DFT results

PBEsol run on ordered Sr₀.₂₅Ca₀.₇₅F₂ (#221) finished: lattice parameter along the a axis = 5.515 angstrom, crystallographic density D_x = 3.561 g/cm3, nearest-neighbor distance averaged over all atoms = 2.376 angstrom, shortest F nearest-neighbour distance = 2.370 angstrom, maximum first-shell bond length around fluorine = 2.824 angstrom
PBE run on B3V3N8 (Pm) (remark: doubtful) finished: orientationally averaged effective hole mass (harmonic average) = 1.111 m₀
LDA run on LuYO3 (P3m1), on the lattice of LaYO3 finished: lowest Γ-point phonon frequency excluding acoustic modes (imaginary reported as negative) = 88.69 cm-1, ⟨ε_∞⟩ = 4.419, long-wavelength index of refraction (isotropic average) = 2.102, birefringence Δn (n_e − n_o) = -0.014
PBE run on ordered ZnSn₀.₅Ge₀.₅N₂ (#7) finished: conduction-band effective mass = 0.10 m₀
PBEsol run on ordered Ta₁.₅Nb₀.₅O₅ (#25), +1% biaxial strain in the (100) plane finished: conduction-band effective mass = 0.55 m₀
PBE run on Co2Ni3CuAl6 (Cm) finished: DOS within ~0.4 eV of E_F = 0.515 states/eV per atom
HSE06 run on TiLa₂MgO₆ (#123) finished: computed E_g (direct) = 3.366 eV
LDA run on MoNb₂GeSi₅ (#8) finished: DOS within ~0.2 eV of E_F = 0.270 states/eV per atom
PBE+D3(BJ) run on Sn₄ZrS₁₀ (#164) finished: conduction-band effective mass = 0.59 m₀
PBE run on ZrTiO4 (P-4m2), at 20 GPa (remark: doubtful) finished: conduction-band effective mass = 0.95 m₀
PBEsol run on sodium molybdate (Na₂MoO₄) (#227), +0.5% uniaxial strain along [001] (remark: doubtful) finished: conduction-band effective mass = 4.49 m₀
SevenNet-0 (machine-learned potential) run on Ni2AuAg (Pmm2) finished: ΔE_f = 0.21 eV atom⁻¹
PET-OMAD-S (machine-learned potential) run on gold (Au) (#229) finished: E − E_fcc = 20.02 meV atom⁻¹
PBE run on NiPt3Pd2Au2 (Fmm2), +1.5% biaxial strain in the (010) plane finished: maximum first-shell bond length around nickel = 2.920 angstrom, ε_⊥ (normal to the (010) plane) = -1.395 %
PBEsol run on silver sulfide iodide (Ag₃SI) (#146) (remark: doubtful: it includes the strain energy of another functional's geometry) finished: ΔE_f = -0.12 eV atom⁻¹
optB88-vdW run on VMo₃Se₈ (#25), +1.5% shear strain between [001] and [010] finished: DOS within ~0.4 eV of E_F = 0.304 states/eV per atom, E_strained − E_unstrained = 0.174 meV atom⁻¹, stress in shear = 0.129 GPa